1. Ru(OH)(a) → Ru(a) + OH(a) on the (10-11) face of ruthenium: rev-vdW-DF2 d(Ru–O) at the transition state for the bond being cleaved 2.35 angstrom, magnitude of the TS imaginary frequency with the slab atoms held fixed 129 cm⁻¹, q_Bader(ads) at the TS -0.39 e, ΔE_ZPE‡ for the forward reaction 0.01 eV